DFT results

| compound | symmetry | system | theory | remark | Sn 3d XPS chemical shift relative to the defect-free host [eV] | initial-state contribution to the Sn 3d core-level shift relative to the perfect crystal [eV] | final-state term of the Sn 3d CLS (referenced to the defect-free bulk) [eV] |
|---|---|---|---|---|---|---|---|
| rutile SnO2 | P42/mnm | Cd on Sn's site, charge -2, atom: Sn with 6 O at 1.99 to 2.09 Å, 3.2 Å from the defect | r2SCAN ΔSCF | such values missed their lab check, which had only other elements | -1.03 | -1.04 | 0.01 |